First-principles data

Q: What does RPBE give for F at a vacancy of Ru near Ru on Al's site in tetragonal Al3Ru2 (space group I4/mmm) (replacing one 2a Al atom) (remark: not checked against measurements)?
A: The formation energy relative to that of off-center F on Al's site, at the 2a Al site is -1.72 eV.